Calculated properties

* As1 Ba3 Bi1 S8 (P3m1): PBEsol (remark: doubtful: the cell and its end members may not have kept one structure) formation energy referenced to the P3̄m1 phases of Ba₃As₂S₈ and Ba₃Bi₂S₈ 10.15 meV/atom
* Cu1 Pd3 Zn1(110) (Cmcm), 7.9 Å film: HSE12s (remark: doubtful: it includes the strain energy of another functional's geometry) E_surf 1.45 J/m2
* TaSiTe (P4/nmm), sheet, 1 layer: HSE06+D3(BJ) calculated band-gap energy 0.00 eV
* Co1 Ge4 Ni6 (P3m1), Geᵢ[0], 33-atom cell: vdW-DF3-opt2 (remark: doubtful: the average over energy may be far from the value at the Fermi level itself, and can even change the other way) DOS within ~0.4 eV of EF 0.547 states/eV per atom
* TaTi9Rh6 (P4/mmm), middle pair: r²SCAN+SOC DOS within ~0.4 eV of EF 0.831 states/eV per atom
* rhombohedral perovskite LaCuO₃, Zn_Cu, 1 in 8: r²SCAN+SOC (remark: doubtful) substitution energy -1.11 eV
* Al1 As3 Ga3 P1 (Pc), Be_Al, 1 in 4: r2SCAN cell parameter a 6.845 Å, b 6.867 Å, lattice constant c 6.841 Å, average distance from the dopant site to its 4 nearest neighbors 2.302 Å, atomic volume change ΔΩ/Ω0 -1.905 %
* YRhNiB2C (I-4m2): LDA (remark: doubtful: it includes the strain energy of another functional's geometry) ΔEf -0.64 eV/atom